Computed values

ordered CdSe0.5Te0.5 (space group P3m1), ε_biax = -0.8% in the (0001) plane; PBE+D3; frequency of the lowest Γ-point optical mode (negative values denote imaginary frequencies): 17.83 cm-1
AlGaNP (space group R3m); DFT (LDA); frequency of the lowest Γ-point optical mode (negative values denote imaginary frequencies): 118.7 cm-1
GeZnO2 (space group Pmc21); SevenNet-l3i5 (machine-learned potential) (remark: doubtful: it relaxed to a cell whose proportions differ from the given one's by over 8%); frequency of the lowest Γ-point optical mode (negative values denote imaginary frequencies): 56.70 cm-1
Hf5N6Nb (space group P2/m); PET-OMat-S (machine-learned potential); frequency of the lowest Γ-point optical mode (negative values denote imaginary frequencies): 91.79 cm-1
GeO2 (space group R32); DFT-PBE; frequency of the lowest Γ-point optical mode (negative values denote imaginary frequencies): -72.18 cm-1
AlN4Sc2Y (space group Cm); PET-OMat-S (machine-learned potential); frequency of the lowest Γ-point optical mode (negative values denote imaginary frequencies): 166.6 cm-1
O2Sn (space group P4_2/nmc); DFT-PBEsol (remark: doubtful); frequency of the lowest Γ-point optical mode (negative values denote imaginary frequencies): -46.71 cm-1
As2Cd3Cs2Se (space group P6/mmm); PET-OMat-S+D3(BJ) (machine-learned potential); frequency of the lowest Γ-point optical mode (negative values denote imaginary frequencies): -34.25 cm-1
BFeNi (space group Amm2); MACE-MPA-0 (machine-learned potential); frequency of the lowest Γ-point optical mode (negative values denote imaginary frequencies): 113.5 cm-1
InTe, sheet; DFT-r2SCAN; frequency of the lowest Γ-point optical mode (negative values denote imaginary frequencies): 31.51 cm-1
CuAu-ordered GaSb0.5As0.5 (space group P-4m2), (100) plane strained biaxially by +1.6%, remaining dimensions unchanged; DFT-PBEsol; frequency of the lowest Γ-point optical mode (negative values denote imaginary frequencies): 62.14 cm-1
ordered Ge0.75Si0.25 (space group R3m), ε_biax = -0.75% in the (0001) plane; DFT (LDA); frequency of the lowest Γ-point optical mode (negative values denote imaginary frequencies): 70.78 cm-1
ilmenite O3SnZn; DFT-PBEsol; frequency of the lowest Γ-point optical mode (negative values denote imaginary frequencies): 115.3 cm-1
AsCdClZn (space group P3m1); optB88-vdW; frequency of the lowest Γ-point optical mode (negative values denote imaginary frequencies): 56.05 cm-1
AlAs3Ga6Sb4 (space group R3m); PET-OMat-S (machine-learned potential); frequency of the lowest Γ-point optical mode (negative values denote imaginary frequencies): 27.41 cm-1
MoC2 (space group P6222); DFT-r2SCAN; frequency of the lowest Γ-point optical mode (negative values denote imaginary frequencies): -487.1 cm-1